Ta<sub>2</sub>GeC (#194) by WC => near-Fermi-level density of states (DOS, window half-width ≈ 0.2 eV) 0.303 states/eV per atom
ZrPdGe (P63mc) by MS2 => near-Fermi-level density of states (DOS, window half-width ≈ 0.2 eV) 0.286 states/eV per atom
ordered ZnS<sub>0.5</sub>Se<sub>0.5</sub> (#115) by HSE06 => calculated band gap E<sub>g</sub> 2.79 eV
Pb<sub>2</sub>MgS<sub>3</sub> (#164), using the Pb<sub>2</sub>CdS<sub>3</sub> cell parameters by DD-r2SCANH => calculated minimum direct band gap 1.647 eV
Mg<sub>2</sub>PbI<sub>6</sub> (#12) by HSE06 => calculated band gap E<sub>g</sub> 3.34 eV
V4Ta (R-3m) by r2SCAN => calculated density 8.960 g/cm^3, nearest-neighbor distance averaged over all atoms 2.576 Å, a 4.311 Å, length of lattice vector c 13.29 Å, mean Ta-site bond distance (CN = 8) 2.677 Å
Pb<sub>5</sub>Si<sub>3</sub> (#38) by r2SCAN => V/N 32.4 Å³/atom
Ag<sub>4</sub>CaP<sub>2</sub> (#166) by PET-OMat-S (machine-learned potential) => C<sub>44</sub> 20.60 GPa, Hill-averaged Poisson ratio 0.364, polycrystalline P-wave velocity 3.812 km s⁻¹, shear sound speed (polycrystalline) 1.762 km s⁻¹, Debye temperature from elastic constants 221.3 K
Al<sub>2</sub>NP (#31), +3% biaxial strain in (001), no Poisson relaxation by r2SCAN => energy relative to the unstrained structure 26.24 meV atom⁻¹, mean biaxial stress (tension positive) 9.069 GPa
Li<sub>3</sub>Au (#225) by MACE-MPA-0 (machine-learned potential) => formation energy -0.40 eV atom⁻¹
Hf2ZrTa3Fe6 (Cmmm) by r2SCAN+rVV10 => near-Fermi-level density of states (DOS, window half-width ≈ 0.4 eV) 0.660 states/eV per atom, electron spin polarization in an energy window around E<sub>F</sub> 28.03 %, maximum local spin moment 1.295 μB
Hf<sub>2</sub>Ta<sub>2</sub>CN<sub>3</sub> (#156) by SevenNet-l3i5 (machine-learned potential) => V/N 11.5 Å³/atom
HfTiSe<sub>2</sub>Te<sub>2</sub> (#164), [11-20] axis strained uniaxially by +1.5% by LDA => V/N 23.4 Å³/atom
BaLu<sub>2</sub>O<sub>4</sub> (#227) by r2SCAN+D3(BJ)-ATM => electron effective mass m* 0.41 m_e
LiAgIn<sub>2</sub>SeS<sub>3</sub> (#1) by HSE06 => V/N 24.6 Å³/atom
ScNbAs (#129) by PET-OMAD-S (machine-learned potential) => formation energy -0.89 eV atom⁻¹
Hf<sub>6</sub>PtAl<sub>2</sub> (#189), at 4 GPa by OFR2 => near-Fermi-level density of states (DOS, window half-width ≈ 0.2 eV) 0.789 states/eV per atom
AgBC4N4 (P-43m), -3% uniaxial strain along [001], other dimensions held by r2SCAN => lowest zone-center optical phonon frequency (negative if imaginary) -32.51 cm⁻¹, mean clamped-ion dielectric constant 2.505, n<sub>∞</sub> (orientational average) 1.583, birefringence (n<sub>e</sub> − n<sub>o</sub>) -0.014
NaIrTe2 (P63/mmc) by PBEsol => C<sub>13</sub> 26.72 GPa, C<sub>33</sub> 49.54 GPa, C<sub>44</sub> 1.99 GPa, Hill-averaged Poisson ratio 0.381
Hg<sub>6</sub>S<sub>5</sub>Se (#157) by PET-OMat-S (machine-learned potential) => C<sub>44</sub> 13.82 GPa, Hill-averaged Poisson ratio 0.350, polycrystalline P-wave velocity 3.072 km s⁻¹, shear sound speed (polycrystalline) 1.475 km s⁻¹, Debye temperature from elastic constants 163.3 K
Li<sub>2</sub>TiN<sub>2</sub> (#164), using the Li<sub>2</sub>HfN<sub>2</sub> cell parameters by vdW-DF2 => calculated band gap E<sub>g</sub> 0.96 eV
AgCuAl2Te4 (I-42m) by PET-OMat-S+D3(BJ) (machine-learned potential) => C<sub>44</sub> 22.38 GPa, Hill-averaged Poisson ratio 0.357, polycrystalline P-wave velocity 3.751 km s⁻¹, shear sound speed (polycrystalline) 1.767 km s⁻¹, Debye temperature from elastic constants 194.1 K
ordered Ba<sub>0.5</sub>Sr<sub>1.5</sub>Zn (#99) by AM05 => V/N 37.1 Å³/atom
Ca<sub>3</sub>PbTe<sub>2</sub>Br<sub>4</sub> (#6) by r2SCAN+rVV10 => electron effective mass m* 0.46 m_e